When the (100) surface of Si0.5Ge0.5, reconstructed p(2×2) with buckled dimers and initially bare, after adsorbing 1.6 H per square nanometre (1.23 nm² surface cell) is calculated with r²SCAN+rVV10 (remark: from a provisional projection; one random arrangement of the alloy), the mean ICOHP of the intact back bonds to Ge, Si before the modification (surface Ge bonded to 1 H of the added atoms) is -4.73 eV and the mean ICOHP of the intact back bonds to Ge, Si after the modification (surface Ge bonded to 1 H of the added atoms) is -5.11 eV.